glassy phosphosilicate network of composition Si32P4O74 with 0.125 P atoms per Si, reaction P-O + NH3 → P-NH2 + H-O of one molecule with one P-O bond, at one 1.57 Å bond picked as typical, with the attacked P bonded to 4 O, and the leaving O to 1 P and 1 Si at an angle of 134° to the bond, in the product / r2SCAN+rVV10 (remark: the glass is a bond-switching model; other bonds change too) / Bader charge of the attacked P: 3.75 e / Bader charge of the leaving O: -1.44 e / Bader charge of the molecule's N: -1.71 e / Bader charge of the transferred H: 0.63 e